Computed values

Compound & System & Functional & Remark & E$_{B}$(Al 2p3/2) − E$_{B}$(substrate Al 2p3/2) [eV] \\
\hline
clean α-Al$_{2}$O$_{3}$(0001) surface & surface Al atom (bonded to 3 O, and to O of the adsorbate; 0.4 Å above the adsorbate-free surface's top heavy atom) beside reacted CF3COOH (split into C2F3O2 (on Al) and H (on O)), coverage 0.73 per nm² & PBEsol ΔSCF on r²SCAN+rVV10 geometries & its lab check passed, but had no case like this; other products may be lower & -0.06 \\